DFT results

With HSE06, we obtain for TaRh [Cmmm] a theoretical band gap of 0.0 eV. As measured, TaRh (phase not stated) has a band gap of 0 eV (a metal, no gap).
Calculations on rhombohedral Cd6S5Se [R3m] (at 2 GPa) with HSE06 yield a theoretical band gap of 1.8 eV.
Calculations on Ag5Al2 [I4/mmm] with HSE06 yield a theoretical band gap of 0.0 eV.
Calculations on monoclinic Al8C2S7O [Cm] ((010) plane strained biaxially by +0.75%) with DD-RSH-CAM yield a theoretical band gap of 3.5 eV.
With PBEsol, we obtain for rhombohedral Pb3CdS4 [R-3m] a theoretical band gap of 0.5 eV.
Calculations on trigonal Zr2TiS2Se4 [P3m1] with r2SCAN yield a theoretical band gap of 0.2 eV.
Calculations on orthorhombic Mg5S3Se2 [Immm] with evGW0@PBEsol yield a theoretical band gap of 3.2 eV.
Calculations on monoclinic CdSnSi2O7 [C2] with v2-sregTM yield a theoretical band gap of 3.1 eV.